Simulation summary

cubic Ba6Sr2Pd in Fm-3m, N_i^{×}, 36-atom simulation cell
functional: hybrid DFT (HSE06)
remark: doubtful
net magnetic moment of the simulation cell (spin only): 1 μ_B

trigonal Ba5Nb4O15 in P-3m1, Zr_Nb (3-fold site), 1 of 4 replaced
functional: DFT (PBEsol)
net magnetic moment of the simulation cell (spin only): 1.001 μ_B
maximum local spin moment: 0.239 μ_B